Computed values

HSE06-D3(BJ)//r²SCAN+rVV10 with a CCSD(T) cluster correction predicts that the reaction SiCl4(g) + H* → SiCl3* + HCl(g) (exchange with a surface group; the two bonds swap partners) at a surface Si atom on H-covered Si(111) (1.15 nm² cell) (remark: not checked against measurements) has an adsorption energy E_ads of the reactant (negative = exothermic) of -0.39 eV, a ΔE_rxn (separated reactants → separated products) of 0.38 eV, a reaction energy ΔEr before product desorption, referenced to the separated reactants of 0.19 eV and a desorption energy of the gas-phase product of 0.20 eV. rev-vdW-DF2//r²SCAN+rVV10 gives the etch step (*O)3SiF + H2(g) → (*O)2SiHF + *OH (H2 breaking the Si-O back bond) on a-SiO2 (4.1 OH/nm²) (fourfold-coordinated Si, initially 1.58 Å from F and 1.60/1.61/1.63 Å from its O neighbors, 1.63 Å bond dissociates, 1.45 nm² simulation cell) (remark: not checked against measurements; one patch of a glass that a learned potential made; one site of one small amorphous model; the reference surface relaxed to a lower form; the surface is metastable, as it has a lower form) an adsorption energy E_ads before reaction (negative = exothermic) of -0.07 eV and a relative energy of the product (separated reactants = 0) of 0.10 eV. HSE06-D3(BJ)//r²SCAN+rVV10 predicts that the reaction Si2H6(g) → Si2H5* + H* (dissociative adsorption) at the two atoms of one dimer (bare Ge and bare Ge) on clean Si(001)-2×1, with its top two layers of Ge (2.36 nm² cell) (remark: not checked against measurements) has an E_ads before reaction (negative = bound) of -0.74 eV and a product energy referenced to the separated reactants of -1.94 eV.